Cs4AuBi3 (No. 4) by r2SCAN+rVV10 -> net moment 0.00 μB per atom
CaTaO2N (Pmc21) by r²SCAN -> static permittivity 64.1
TlIn5S8 (C2/m) by r2SCAN, of the electrons alone, at long wavelengths -> birefringence 0.037, refractive index 2.662
YAgCd (No. 189) by PBEsol -> density 7.72 g/cm³, states at Fermi level 0.73 per eV per atom
Ca2Si2I (P63/mmc) by r2SCAN+rVV10 -> volume 25.0 Å³ per atom
NaBeSb (No. 194) by HSE06 -> electronic permittivity 8.43, lowest optical vibration at Γ 47 cm⁻¹, highest vibration at Γ, with the longitudinal shift 563 cm⁻¹
Na2TiO3 (No. 12) by evGW0 from r2SCAN -> least direct gap by evGW0 6.18 eV
Ca3Mg3Te2O12 (No. 146) by r2SCAN, of the electrons alone, at long wavelengths -> refractive index 1.840, birefringence 0.026
ZrBeB (I41md) by isotropic Eliashberg theory in PBEsol -> superconducting temperature by isotropic Eliashberg theory 1.5 K
SrGaSn (No. 194), wavelength: 633, thickness: 10 by r2SCAN+rVV10, for the best-conducting or the mean polarisation -> energy of the lowest plasmon for the best-conducting or the mean polarisation 12.20 eV
BaTeS3 (R3m) by r²SCAN -> net moment 0.00 μB per atom
KInTe2 (No. 140) by r2SCAN+rVV10 -> density 5.01 g/cm³, energy above competing phases -98 meV/atom, cohesive energy 3.03 eV/atom